{"compound": "Si(100)-(2×1):H,OH with one of each on every dimer and all OH along the same edge of the row", "system": "O atom (in a molecule with no bond to the surface; bonded to C and Si; accepting 2 H bonds from O) of intact adsorbed SiMe3(OMe), surface coverage 0.85 nm⁻²", "method": "HSE06 ΔSCF on r2SCAN+rVV10 geometries", "remark": "its lab check passed, but had no case like this; the surface is metastable, as it has a lower form", "core-level O 1s binding energy (from the vacuum level of the adsorbate-free surface, calibrated to one measured line) [eV]": 537.67}
{"compound": "amorphous SiO₂ sandwiched between W(110) electrodes with 1.8 additional O atoms/nm²", "system": "O atom (bonded to 1 Si at 1.64 Å and 2 W at 2.07 to 2.20 Å; 2.5 Å from the defect's centre; 1.6 Å into the amorphous SiO2 from the electrode's outer plane) at a W vacancy (in the electrode's outer plane) in a stack", "method": "PBEsol ΔSCF on r2SCAN geometries", "remark": "atoms' shifts narrowly missed their lab check; one small model of the interface; the stack has a lower, rebuilt form; the oxide's binding energies are probably too high", "core-level O 1s binding energy (from the Fermi level, calibrated to one measured line) [eV]": 531.61}
{"compound": "wurtzite ZnO(10-10) hydroxylated to 3.0 terminal and 3.0 bridging OH plus 3.0 adsorbed H₂O per nm²", "system": "surface O atom (bonded to 3 Zn, and to Zn of the adsorbate; 1.6 Å below the adsorbate-free surface's top heavy atom) beside the adsorbed product of the step O-H* + ZnEt2 → O-ZnEt* + C2H6, surface coverage 0.75 nm⁻²", "method": "HSE06 ΔSCF on r2SCAN+rVV10 geometries", "remark": "its lab check passed, but had no case like this; the product may have lower forms", "core-level O 1s binding energy (from the vacuum level of the adsorbate-free surface, calibrated to one measured line) [eV]": 535.20, "core-level O 1s binding-energy shift (relative to the substrate's own line) [eV]": 0.25}
{"compound": "α-cristobalite SiO₂(101) surface with 4.9 single silanol groups per nm²", "system": "surface O atom (bonded to H and Si, and to Co of the adsorbate; level with the adsorbate-free surface's top heavy atom) beside the adsorbed product of the step O-H* + Co(iPr-amd)2 → O-Co(iPr-amd)* + HiPr-amd (iPr-amd = N,N'-diisopropylacetamidinato), surface coverage 0.61 nm⁻²", "method": "HSE06 ΔSCF on r2SCAN+rVV10 geometries", "remark": "its lab check passed, but had no case like this; the product may have lower forms", "core-level O 1s binding energy (from the vacuum level of the adsorbate-free surface, calibrated to one measured line) [eV]": 539.26, "core-level O 1s binding-energy shift (relative to the substrate's own line) [eV]": 1.31}